Calculated properties

At the Slack's formula on r²SCAN+rVV10's elastic constants level, Zn2SnSiN4 [Pc, #7] shows a κL (Slack, 300 K) of 10.4 W m⁻¹ K⁻¹. At the Slack's formula on r²SCAN's elastic constants level, B5C2 [P2_1/c, #14] shows a κL (Slack, 300 K) of 101.6 W m⁻¹ K⁻¹.